amorphous In-Ga-Zn oxide (In:Ga:Zn = 4:2:3), O atom (bonded to 3 In; 2.98 Å from the defect) at an O vacancy (charge 0; the missing O was bonded to 2 In and 1 Ga; nearest metals Ga at 1.6 Å, In at 1.8 Å, In at 1.9 Å, In at 3.1 Å and Ga at 3.3 Å) / r2SCAN meta-GGA (remark: not checked against measurements; a learned potential made the glass; with the core hole its sign may differ) / ΔE_B(O 1s, initial state) with respect to the pristine-film O average -0.30 eV / defect-induced initial-state shift in the O 1s binding energy of the same atom 0.07 eV
amorphous InGaZnO_x (In/Ga/Zn molar ratio 4/1/1), O atom (bonded to 4 In; 2.56 Å from the defect) at interstitial H (charge -1; as H on metal; nearest metals In at 1.8 Å, In at 1.9 Å, Zn at 3.1 Å, In at 3.3 Å and Ga at 3.3 Å) / r2SCAN meta-GGA (remark: not checked against measurements; a learned potential made the glass; usually not the lowest form at this charge; without the cell's charged background, about 0.2 eV higher per unit of positive charge; with the core hole its sign may differ) / ΔE_B(O 1s, initial state) with respect to the pristine-film O average -0.34 eV / defect-induced initial-state shift in the O 1s binding energy of the same atom -0.21 eV
amorphous InGaZnO4, O atom (bonded to 1 In and 3 Zn; 2.89 Å from the defect) at interstitial H (charge -1; as H on metal; nearest metals Zn at 1.7 Å, Zn at 1.7 Å, Ga at 2.8 Å, Zn at 3.4 Å and Ga at 3.5 Å) / r2SCAN meta-GGA (remark: not checked against measurements; a learned potential made the glass; usually not the lowest form at this charge; includes a lasting rearrangement of the glass; without the cell's charged background, about 0.2 eV higher per unit of positive charge; with the core hole its sign may differ) / ΔE_B(O 1s, initial state) with respect to the pristine-film O average 0.03 eV / defect-induced initial-state shift in the O 1s binding energy of the same atom -0.07 eV
amorphous InGaZnO_x (In/Ga/Zn molar ratio 2/1/1), O atom (bonded to 1 In, 1 Ga and 2 Zn; 2.36 Å from the defect) at an O vacancy (charge 0; the missing O was bonded to 2 In and 2 Zn; nearest metals In at 1.3 Å, In at 1.8 Å, Zn at 2.3 Å, Zn at 2.7 Å and Ga at 3.5 Å) / r2SCAN meta-GGA (remark: not checked against measurements; a learned potential made the glass; includes a lasting rearrangement of the glass; with the core hole its sign may differ) / ΔE_B(O 1s, initial state) with respect to the pristine-film O average 0.46 eV / defect-induced initial-state shift in the O 1s binding energy of the same atom -0.12 eV